Calculated properties

r2SCAN gives Al2Co3Fe [#123] a net moment of 0.9 μB/atom.
r2SCAN+rVV10 predicts that ferroelectric caesium dihydrogen arsenate has a net moment of 0.0 μB/atom.
r2SCAN gives the (310) surface of V8MoTc2 [C2/m] a work function of 4.1 eV.
r2SCAN+rVV10 predicts that the POClF2 (211) surface [#62] has a surface energy of 0.1 J/m2.
r2SCAN+rVV10 predicts that SnPtSc2 [#225] has a volume of 20 Å³/atom.
r2SCAN predicts that NiCuSr2N2 [#47] has an energy of formation of -0.6 eV/atom.
HSE06 predicts that strontium gallium tantalate (Sr2GaTaO6) [#87] has a calculated least direct gap of 5.69 eV and a calculated band gap with spin-orbit coupling of 5.59 eV.
r2SCAN predicts that MoHf2Si2 [#127] has a volume of 17 Å³/atom.